DFT results

r2SCAN gives wurtzite Al0.75Sc0.25N with Y on 8.33% of the cation sites ((0001) film at +2% biaxial strain, one quasi-random Al32Sc12Y4N48 cell, uniform polarization reversal through the layered hexagonal structure) (remark: not checked against measurements) an energy barrier for polarization reversal of 169.1 meV per formula unit and an energy of the switched state referenced to the as-built state, dopants staying on the same sites of 13.2 meV per formula unit. r2SCAN predicts that In- and Ta-codoped o-ZrO$_{2}$ (Pca2₁), In at 3.12% and Ta at 3.12% of the cation sublattice (cell relaxed to zero stress, single Zr$_{30}$InTaO$_{64}$ SQS, lowest-energy polarization inversion path found with no imposed uniformity, 32 f.u.) (remark: not checked against measurements) has an energy barrier for polarization reversal of 37.3 meV per formula unit.